Li2Ca6Mg3ZrS12 (space group C2/m, monoclinic)
functional: r²SCAN+rVV10
density: 2.76 g/cm³
energy above competing phases: 34 meV/atom
cohesive energy: 4.77 eV/atom

Cs10Ag5MnTa4Te20 (space group Fddd, orthorhombic)
functional: r²SCAN+rVV10
density: 5.42 g/cm³
energy above competing phases: 35 meV/atom
cohesive energy: 3.52 eV/atom

Sm9Fe8Ge12O48 (space group C2, monoclinic)
functional: r²SCAN
density: 5.93 g/cm³
energy above competing phases: 34 meV/atom
states at Fermi level: 0.34 per eV per atom

Na3PoF (space group Pm-3m)
functional: r²SCAN+rVV10
density: 4.69 g/cm³
energy above competing phases: -8 meV/atom
cohesive energy: 3.11 eV/atom